First-principles data

formula & space group & theory & mean Bader effective charge Q_B of Hg [e] & mean Bader effective charge Q_B of Tl [e] & mean Bader effective charge Q_B of Te [e] \\
\hline
HgTl₂Te & R3̄m, rhombohedral & r²SCAN+rVV10 & -0.09 & 0.39 & -0.70 \\